Formula, Space group, System, Functional, Remark, Result
CaBi2O4, C2/m, at 300 K, r²SCAN, -, lattice contribution to the thermal conductivity 3.7 W/(m K); lattice thermal conductivity without isotope scattering 3.7 W/(m K); lattice thermal conductivity κL for 100 nm grains 2.9 W/(m K); lattice component of thermal diffusivity 1.8 mm²/s; volumetric heat capacity at constant volume 2.03 MJ/(m³ K); heat-capacity-weighted anharmonic phonon linewidth as a percentage of frequency 3.6
NiPt2Se6, #12, at 300 K, r2SCAN+rVV10, -, lattice thermal conductivity κL in the a direction 2.3 W/(m K); LTC along the b-axis 46 W/(m K); c-axis lattice thermal conductivity 24 W/(m K)
FeRuO4, #14, at 300 K, r2SCAN+U, -, lattice thermal conductivity κL in the a direction 16 W/(m K); LTC along the b-axis 15 W/(m K); c-axis lattice thermal conductivity 17 W/(m K)
SrTiN2, #129, at 300 K, r²SCAN, -, lattice contribution to the thermal conductivity 11 W/(m K); lattice thermal conductivity without isotope scattering 11 W/(m K); lattice thermal conductivity κL for 100 nm grains 7.3 W/(m K); lattice component of thermal diffusivity 4.8 mm²/s; volumetric heat capacity at constant volume 2.21 MJ/(m³ K); heat-capacity-weighted anharmonic phonon linewidth as a percentage of frequency 1.5
CaTiTeO6, #149, at 600 K, r²SCAN, -, lattice thermal conductivity κL in the a direction 4.2 W/(m K); LTC along the b-axis 4.2 W/(m K); c-axis lattice thermal conductivity 2.3 W/(m K)
Ba2TmInSe5, #36, at 300 K, r2SCAN+rVV10, -, lattice thermal conductivity κL in the a direction 3.0 W/(m K); LTC along the b-axis 0.94 W/(m K); c-axis lattice thermal conductivity 1.3 W/(m K)
MoO3, #173, at 600 K, r²SCAN, -, lattice thermal conductivity κL in the a direction 3.7 W/(m K); LTC along the b-axis 3.7 W/(m K); c-axis lattice thermal conductivity 4.4 W/(m K)
MnGe, #198, at 300 K, r²SCAN, "metallic, and in good metals electrons carry most of the heat; the lattice part leaves out scattering by electrons, so may be too high", lattice contribution to the thermal conductivity 3.6 W/(m K); lattice thermal conductivity without isotope scattering 3.6 W/(m K); lattice thermal conductivity κL for 100 nm grains 2.6 W/(m K); lattice component of thermal diffusivity 1.3 mm²/s; volumetric heat capacity at constant volume 2.73 MJ/(m³ K); heat-capacity-weighted anharmonic phonon linewidth as a percentage of frequency 2.0
Pr2Te4O11, #15, at 300 K, r²SCAN, -, lattice thermal conductivity κL in the a direction 2.5 W/(m K); LTC along the b-axis 1.9 W/(m K); c-axis lattice thermal conductivity 1.9 W/(m K)
BaSrMgAs2, Cmc21, at 300 K, r2SCAN+rVV10, -, lattice contribution to the thermal conductivity 2.1 W/(m K); lattice thermal conductivity without isotope scattering 2.1 W/(m K); lattice thermal conductivity κL for 100 nm grains 1.4 W/(m K); lattice component of thermal diffusivity 1.6 mm²/s; volumetric heat capacity at constant volume 1.31 MJ/(m³ K); heat-capacity-weighted anharmonic phonon linewidth as a percentage of frequency 1.7
VP2S6, #1, at 300 K, r2SCAN+rVV10, -, lattice thermal conductivity κL in the a direction 10 W/(m K); LTC along the b-axis 9.7 W/(m K); c-axis lattice thermal conductivity 3.6 W/(m K)
BaY2F8, #12, at 600 K, r²SCAN, -, lattice thermal conductivity κL in the a direction 1.8 W/(m K); LTC along the b-axis 1.5 W/(m K); c-axis lattice thermal conductivity 1.8 W/(m K)
La3YO6, #206, at 600 K, r²SCAN, -, lattice contribution to the thermal conductivity 3.3 W/(m K); lattice thermal conductivity without isotope scattering 3.3 W/(m K); lattice thermal conductivity κL for 100 nm grains 2.5 W/(m K); lattice component of thermal diffusivity 1.5 mm²/s; volumetric heat capacity at constant volume 2.27 MJ/(m³ K); heat-capacity-weighted anharmonic phonon linewidth as a percentage of frequency 4.9
CuSbAs2, I-42d, at 600 K, r2SCAN+rVV10, -, lattice contribution to the thermal conductivity 4.6 W/(m K); lattice thermal conductivity without isotope scattering 4.6 W/(m K); lattice thermal conductivity κL for 100 nm grains 3.0 W/(m K); lattice component of thermal diffusivity 2.7 mm²/s; volumetric heat capacity at constant volume 1.71 MJ/(m³ K); heat-capacity-weighted anharmonic phonon linewidth as a percentage of frequency 3.0
Ta2Co2GaSb, I-42d, at 300 K, r²SCAN, -, lattice contribution to the thermal conductivity 16 W/(m K); lattice thermal conductivity without isotope scattering 16 W/(m K); lattice thermal conductivity κL for 100 nm grains 8.4 W/(m K); lattice component of thermal diffusivity 6.8 mm²/s; volumetric heat capacity at constant volume 2.35 MJ/(m³ K); heat-capacity-weighted anharmonic phonon linewidth as a percentage of frequency 0.48
pyrochlore Sm2Tc2O7, -, at 300 K, r²SCAN, -, lattice contribution to the thermal conductivity 4.0 W/(m K); lattice thermal conductivity without isotope scattering 4.0 W/(m K); lattice thermal conductivity κL for 100 nm grains 2.6 W/(m K); lattice component of thermal diffusivity 1.6 mm²/s; volumetric heat capacity at constant volume 2.57 MJ/(m³ K); heat-capacity-weighted anharmonic phonon linewidth as a percentage of frequency 3.4